Q: What does r2SCAN give for KAu3Si2 (space group C2/m)?
A: The K 3p orbital occupancy per atom is 6.0, the occupied K 3p band center relative to the Fermi level is -14.94 eV, the Au 5d orbital occupancy per atom is 9.6, the occupied Au 5d band center relative to the Fermi level is -5.14 eV, the Si 3p orbital occupancy per atom is 3.1 and the occupied Si 3p band center relative to the Fermi level is -3.82 eV.

Task: estimate the r2SCAN result for tetragonal Hf2Ni3IrSi4 (space group P-4m2).
Answer: Si 3p orbital occupancy per atom 3.0 and occupied Si 3p band center relative to the Fermi level -4.70 eV

Q: What does r2SCAN give for orthorhombic CaZn2Al (space group Cmcm)?
A: The Zn 3d orbital occupancy per atom is 10, the occupied Zn 3d band center relative to the Fermi level is -7.32 eV, the Al 3p orbital occupancy per atom is 3.5 and the occupied Al 3p band center relative to the Fermi level is -2.21 eV.

Task: estimate the r²SCAN+rVV10 result for monoclinic Fe2VS3 (space group P21/m).
Answer: Fe 3d orbital occupancy per atom 6.5, occupied Fe 3d band center relative to the valence band maximum -3.18 eV, V 3d orbital occupancy per atom 3.9, occupied V 3d band center relative to the valence band maximum -2.24 eV, S 3p orbital occupancy per atom 4.7 and occupied S 3p band center relative to the valence band maximum -4.07 eV